Computed values

Q: What does HSE give for calcite-type AlBO3?
A: The electron complexity factor (HSE06) is 2, the effective mass m* of electrons along the axis of smallest mass from the HSE06 hybrid functional is 0.93 m_e, the effective mass m* of electrons along the axis of largest mass from the HSE06 hybrid functional is 0.99 m_e, the HSE06 minimum direct CB1–CB2 splitting near the CBM is 0.80 eV, the assured electron complexity factor (HSE06) is 2 and the assured DOS mass md* for electrons from HSE06 is 1.48 m_e.

Q: What does r2SCAN+rVV10 give for the (001) surface plane of tetragonal Tl7Er (space group P4/mmm)?
A: The work function Φ is 3.62 eV.

Task: estimate the r²SCAN result for monoclinic IrHoSr2O6 (space group C2/m).
Answer: formation energy per atom -2.63 eV atom⁻¹

Q: What does r²SCAN give for rhombohedral Al15Ca2Ba2 (space group R-3m)?
A: The formation energy per atom is -0.14 eV atom⁻¹.

Task: estimate the r²SCAN result for Ta3NbC4 (space group Cmmm).
Answer: G-modulus 228 GPa and Young's modulus 558 GPa

Task: estimate the r²SCAN result for the (031) surface plane of orthorhombic Al15Rh7Ti8 (space group Imm2).
Answer: E_surf 2.12 J/m²

Task: estimate the r²SCAN result for the (0001) surface of hexagonal FeGe (space group P6/mmm).
Answer: r²SCAN adsorption energy of O -0.14 eV

Q: What does r2SCAN+U give for CoTiAs2O6 (space group C2/c)?
A: The bulk modulus is 59 GPa.